Simulation summary

harmonic transition-state theory on optB88-vdW//rev-vdW-DF2 run on MoO2F* → MoO2* + F* on Mo(110) already carrying 7.1 × 10¹⁴ C adatoms/cm², 1.12 nm² cell (remark: the same calculation in rev-vdW-DF2 missed its lab check on clean surfaces' barriers; the surface itself rearranges; the layer rearranges into a higher form than its reference, and a lower one may exist; the layer has a lower arrangement that the search missed; the barrier may be too high, as the path starts above the reactants' lowest state; the search may have missed a lower arrangement of the layer; may include a further rebuilding of the surface; DFT didn't follow the whole path) finished: log10 of the backward rate constant in site⁻¹ s⁻¹ at 300 °C and unit coverages = -1.9
harmonic transition-state theory on r²SCAN+rVV10//rev-vdW-DF2 run on the reaction Mo(NH2)Br2* + H* → Mo(NH2)Br* + HBr* on Mo/N-terminated β-Mo2N(001) (remark: the same calculation in rev-vdW-DF2 missed its lab check on barriers; the program warned about an electronic state; close to its periodic image, so may depend on the cell's size; no saddle, and the path may rise further) finished: log10 of the backward rate constant in site⁻¹ s⁻¹ at 300 °C and unit coverages = 8.8
harmonic transition-state theory on RPBE//rev-vdW-DF2 run on the reaction MoH2* → MoH* + H* on Si-terminated hexagonal MoSi2(10-11) (remark: the barrier may be far too high, as the path may not begin at the reactant's lowest pose) finished: log10 of the backward rate constant in site⁻¹ s⁻¹ at 300 °C and unit coverages = 9.8
harmonic transition-state theory on optB88-vdW//rev-vdW-DF2 run on TiCpCl3 dechlorination (TiCpCl3* + AlH3* → TiCpCl2* + AlH3Cl*) on the Al termination of γ-TiAl(110) (remark: the same calculation in rev-vdW-DF2 missed its lab check on barriers; a bond is so stretched that an adsorbate may be little more than its pieces; the path may rise further; only an estimate, as no saddle converged; further bonds break past the saddle) finished: log10 of the backward rate constant in site⁻¹ s⁻¹ at 300 °C and unit coverages = -1.1
harmonic transition-state theory on rev-vdW-DF2 run on reaction HCOOH* → HCO* + OH* on Ru(0001) precovered with 1.3 PhEt per nm², 1.59 nm² cell, PhEt: ethylbenzene (remark: this method missed its lab check on clean surfaces' barriers; an adsorbed state may be short-lived) finished: log10 of the backward rate constant in site⁻¹ s⁻¹ at 300 °C and unit coverages = 4.8
harmonic transition-state theory on RPBE//rev-vdW-DF2 run on dissociation of SiCl* into Cl* and Si* on Si-terminated C54 TiSi2(111) (remark: the surface itself rearranges) finished: log10 of the backward rate constant in site⁻¹ s⁻¹ at 300 °C and unit coverages = 8.9